GGA-PBE gives a (010)-oriented surface of Sn<sub>3</sub>HfO<sub>8</sub> (#65) (3.4 Å film) a vacuum work function of 5.99 eV.
WC predicts that CuBi (#194) has an average DOS within approximately ±0.2 eV of the Fermi level of 0.408 states/eV per atom and a mean Fermi speed of 8.528 10⁵ m/s.
MACE-MPA-0 (machine-learned potential) predicts that a (110)-oriented surface of Ga<sub>2</sub>RuLi (#225) (6.4 Å film) has a surface energy per unit area of 0.93 J m-2.
AM05 gives LaNiBN (P4/nmm) an average DOS within approximately ±0.4 eV of the Fermi level of 0.426 states/eV per atom.
PBE+D3(BJ) predicts that NbWTe4 (niobium tungsten telluride) (Pmn2_1, No. 31) has a formation energy of -0.27 eV per atom.
GGA-PBEsol gives the (001) surface of BaMoS4 (I41/a) (8.1 Å film) an electron affinity of 4.46 eV.
AM05 gives NbTa<sub>2</sub>CN<sub>2</sub> (#156) an average DOS within approximately ±0.4 eV of the Fermi level of 0.390 states/eV per atom.
LDA gives CdPbTe<sub>2</sub> (#166) (remark: doubtful: it includes the strain energy of another functional's geometry) a formation energy of -0.31 eV per atom.
r2SCAN+SOC predicts that Pd substituting for Pt in Ti2PtNiSi2 (Pmn21) (1 in 4) (remark: doubtful: it includes the strain energy of another functional's geometry) has a substitution energy of 0.67 eV.
GGA-PBE gives a (100)-oriented surface of NiIrGeSi (#31) (3.5 Å film) a surface energy per unit area of 1.31 J m-2.
optB88-vdW gives a (11-20)-oriented surface of C40 tungsten disilicide (5.3 Å film) (remark: doubtful: it includes the strain energy of another functional's geometry) a surface energy per unit area of 2.14 J m-2.
GGA-PBE gives Al<sub>2</sub>CoRh (#123) a formation energy of -0.83 eV per atom.